| compound | system | functional | remark | log10[uptake rate on Mo(110) / uptake rate on SiOCH] at 150 °C | log10[uptake rate on Mo(110) / uptake rate on SiOCH] at 250 °C | log10[uptake rate on Mo(110) / uptake rate on SiOCH] at 350 °C |
|---|---|---|---|---|---|---|
| bare Mo(110) versus methylated amorphous SiO2 (a model of SiOCH), with 2.8 Si-CH3 and 1.4 OH per nm² | initial uptake of bis(cyclopentadienyl)dihydridomolybdenum with no inhibitor, precursor at 10 Pa | transition-state theory on rev-vdW-DF2//r2SCAN+rVV10 (no better than guessing on published processes) | this method missed its lab check on sticking probabilities; first steps on ideal surfaces, not a film's selectivity; one patch of a glass that a learned potential made; the slab may have a lower form; this approach missed its lab check on selectivity; uptake on Mo(110) may be too high | 17.3 | 15.1 | 13.6 |